DFT results

Q: What does HSE06+D3(BJ) give for a substitutional bismuth impurity at the tellurium site (next to 3 In) in ordered In0.75Ga0.25Te0.25Se0.75 [Cm, No. 8] (1 out of 6) (remark: doubtful: it includes the strain energy of another functional's geometry)?
A: The substitutional energy is 1.51 eV.

Task: estimate the GGA-PBEsol result for a neutral vacant copper site in LiSr2CuO4 [P4/mmm, No. 123] (supercell of 32 atoms) (remark: doubtful: the moment doesn't fit the electron count, so bands are partly filled on this k-mesh).
Answer: M_tot per cell 2.778 Bohr magnetons and largest local magnetic moment (spin contribution) 0.426 Bohr magnetons

Task: estimate the HSE result for a (010)-oriented Y6In5Ga surface [Cmmm, No. 65] (slab thickness = 15.6 Å) (remark: doubtful: it includes the strain energy of another functional's geometry).
Answer: surface energy σ 0.92 J m-2

Task: estimate the AM05 result for a substitutional vanadium impurity at the silicon site in K2NiF4-type Ca2SiO4 (1 out of 9).
Answer: M_tot per cell 1 Bohr magnetons and largest local magnetic moment (spin contribution) 0.875 Bohr magnetons

Task: estimate the SG4 result for NbMo5 [C2/m].
Answer: average DOS within approximately ±0.4 eV of the Fermi level 0.584 states/eV per atom

Task: estimate the PET-OMAD-S (machine-learned potential) result for ordered CuInSi0.5Ge0.5Se4 [C2, No. 5].
Answer: Hill shear modulus 18.56 GPa, VRH Young's modulus 47.41 GPa, max. Γ phonon freq. (computed cell) 414.4 cm⁻¹, CuInSiSe4–CuInGeSe4 mixing energy (I-4 endmembers as reference) 0.486 meV/atom, νH 0.277 and vL (polycrystal) 3.389 km/s

Task: estimate the r2SCAN+D3(BJ) result for GeS2 [P2_1/c, No. 14].
Answer: average bond length from Ge to its 4 closest atoms 2.226 angstrom

Q: What does r²SCAN give for a substitutional nitrogen impurity at the oxygen site (next to 2 Al and 1 Pt) in PtAlO4 [I4_1md, No. 109] (1 out of 16)?
A: The substitutional energy is 4.06 eV.